formula & space group & case & method & remark & γ$_{surf}$ [J/m^2] \\
\hline
In$_4$AgLa$_5$(110) surface & P4/mmm & 10.4 Å thick film & HSE12 & doubtful: it includes the strain energy of another functional's geometry & 0.78 \\
W3Si4 & I4/mmm & (100) surface, 4.8 Å film & r2SCAN+SOC & - & 2.93 \\
VCs$_2$Cl$_4$Br$_2$(101) surface & I4/mmm & 11.9 Å thick film & MACE-MPA-0 (machine-learned potential) & - & 0.05 \\
CuCaAs(110) surface & I4$_1$md & 4.3 Å thick film & PBEsol & - & 0.92 \\
CuThPO(100) surface & P4/nmm & 5.8 Å thick film & MACE-MPA-0 (machine-learned potential) & - & 1.36 \\
Sn$_2$CuSr(001) surface & Cmcm & 6.8 Å thick film & HSEsol & doubtful: it includes the strain energy of another functional's geometry & 0.87 \\
AuAsTe & C2/m & (001) surface, 11.8 Å film & PBEsol & - & 0.46 \\
SnNbTi$_2$(110) surface & Ama2 & 10.7 Å thick film & HSE06 & doubtful: it includes the strain energy of another functional's geometry & 1.80 \\
rock-salt SrS & Fm-3m & (110) surface, 8.4 Å film & rVV10 & doubtful: it includes the strain energy of another functional's geometry & 0.99 \\
K$_2$SCl$_4$Br$_2$(101) surface & I4/m & 22.7 Å thick film & HSE06 & - & 0.06 \\
Pt4PdNi5 & P4/mmm & (110) surface, 7.6 Å film & r2SCAN & - & 2.19 \\
Nb$_2$Ba$_2$O$_7$(110) surface & C2/m & 12.4 Å thick film & r2SCAN+rVV10 & - & 0.57 \\
Al$_3$Ga$_3$Y$_2$(10-11) surface & R-3m & 10.4 Å thick film & PBEsol & - & 1.13 \\
CsAuSe2S & C2/c & (001) surface, 14.1 Å film & r2SCAN+D3(BJ)+SOC & doubtful: it includes the strain energy of another functional's geometry & 0.20 \\
Pt4Cu & I4/m & (110) surface, 12.9 Å film & LDA & doubtful: it includes the strain energy of another functional's geometry & 2.94 \\
Hg$_2$Cd$_2$MgS$_5$(100) surface & Imm2 & 8.2 Å thick film & r2SCAN+D3(BJ)-ATM+SOC & doubtful: it includes the strain energy of another functional's geometry & 0.49 \\
CuAl2-type iron digermanide(100) surface & - & 11.6 Å thick film & PET-OMat-S (machine-learned potential) & - & 1.17 \\
L12 Rh$_3$Sc(311) surface & - & 7.0 Å thick film & LDA & doubtful: it includes the strain energy of another functional's geometry & 2.72 \\
Fe$_3$CrSb$_4$(10-10) surface & P-3m1 & 10.2 Å thick film & PBEsol & - & 1.36 \\
GaZn$_2$LaGe(010) surface & Imm2 & 4.3 Å thick film & SevenNet-l3i5 (machine-learned potential) & - & 0.65 \\
VNb$_2$Ti(110) surface & F-43m & 9.0 Å thick film & SevenNet-0 (machine-learned potential) & - & 2.26 \\
LuCoO3 perovskite & Pnma & (100) surface, 10.8 Å film & PBEsol & - & 1.68 \\
Hf2Pt2AlSb & I-42d & (110) surface, 4.4 Å film & vdW-DF-cx & doubtful: it includes the strain energy of another functional's geometry & 2.05 \\
FeMn$_2$B$_2$(101) surface & P4/mbm & 5.1 Å thick film & HISS & doubtful: it includes the strain energy of another functional's geometry & 2.56 \\
RuMoGe(11-20) surface & P-6m2 & 8.4 Å thick film & rev-vdW-DF2 & doubtful: it includes the strain energy of another functional's geometry & 2.37 \\
Ga$_2$Zn$_2$MgBa(11-20) surface & P-3m1 & 4.4 Å thick film & HSE06 & doubtful: it includes the strain energy of another functional's geometry & 0.69 \\
In3Al2P5 & C2/m & (100) surface, 16.2 Å film & SOGGA & doubtful: it includes the strain energy of another functional's geometry & 0.98 \\
TlHg(110) surface & Pm-3m & 8.0 Å thick film & r2SCAN+SOC & - & 0.30 \\
PtCoW(010) surface & Imm2 & 9.2 Å thick film & r2SCAN & - & 2.95 \\
Ga$_{12}$Mg(001) surface & Im-3 & 3.9 Å thick film & r2SCAN & - & 0.59 \\
Ti$_2$MgC(11-20) surface & R3m & 6.1 Å thick film & PBEsol & - & 2.19 \\
VTi(001) surface & P4/nmm & 12.9 Å thick film & PBEsol & - & 1.60 \\